DFT results

[r2SCAN with semicore states] amorphous indium-zinc oxide (1:5 In:Zn), O atom (bonded to 4 Zn at 1.92 to 2.11 Å), melt-quench model no. 5, without defects (remark: such values missed their lab check; a learned potential made the glass): quadrupole coupling C_Q of ¹⁷O = -2.34 MHz
[LAK on r2SCAN geometries] InGaZnO4 with an amorphous structure, O atom (bonded to 1 In, 2 Ga and 1 Zn; 3.38 Å from the defect) at an O vacancy with one H 4.1 Å away (charge -1; as H on metal; the missing O was bonded to 2 Ga and 1 Zn; the metals nearest to the vacant site are In at 2.0 Å, In at 2.1 Å, In at 2.4 Å, Ga at 2.8 Å and Ga at 3.5 Å) (remark: such values missed their lab check; a learned potential made the glass; it may ionize in a larger cell; metals trap two of the electrons, and in HSE06 such forms are almost never as stable as charge +1): quadrupole coupling C_Q of ¹⁷O = -1.95 MHz
[HSE06 on r2SCAN geometries] amorphous indium-gallium oxide (1:5 In:Ga), O atom (bonded to 3 Ga; 2.78 Å from the defect) at an O vacancy with one H 2.2 Å away (charge -1; as H on metal; the missing O was bonded to 3 Ga; the metals nearest to the vacant site are Ga at 1.5 Å, Ga at 1.6 Å, Ga at 2.2 Å, In at 3.2 Å and Ga at 3.4 Å) (remark: such values missed their lab check; a learned potential made the glass; metals trap two of the electrons, and in HSE06 such forms are almost never as stable as charge +1): quadrupole coupling C_Q of ¹⁷O = 6.11 MHz
[r²SCAN] amorphous In-Ga-Zn oxide (In:Ga:Zn = 1:1:2), O atom (bonded to 1 In, 1 Ga and 1 Zn; 2.00 Å from the defect) at interstitial H (charge +1; as a hydroxyl; nearest metals Ga at 2.5 Å, In at 2.6 Å, In at 2.7 Å, Ga at 2.9 Å and Zn at 3.0 Å) (remark: such values missed their lab check; a learned potential made the glass; the sign means little, as η is near 1): quadrupole coupling C_Q of ¹⁷O = 4.65 MHz, field-gradient asymmetry η = 0.91